compound	space group	system	theory	density of states within about 0.2 eV of the Fermi energy [states/eV per atom]
VWGeSi3	P4mm	(110) surface, 6.8 Å film	DFT-LDA	0.867
auricupride (AuCu₃)	-	(311) surface, 6.7 Å film	WC	0.286
SnGe₂	I4₁/amd, tetragonal	-	r²SCAN+SOC	0.044
Au₂Al	-	(110)-cut slab, about 10 Å thick	SCAN+rVV10	0.253